formula & system & theory & remark & quadrupole coupling C_Q of ⁷¹Ga [MHz] \\
\hline
InGaZnO4 in the amorphous phase & Ga atom (bonded to 4 O; 3.32 Å from the defect) at interstitial H (charge -1; as a hydroxyl; nearest metals Ga at 2.4 Å, Ga at 2.4 Å, Zn at 2.6 Å, Zn at 3.1 Å and Zn at 3.1 Å) & HSE06 on r²SCAN geometries & such values missed their lab check; a learned potential made the glass; metals trap two of the electrons, and in HSE06 such forms are almost never as stable as charge +1; includes a lasting rearrangement of the glass & 15.0 \\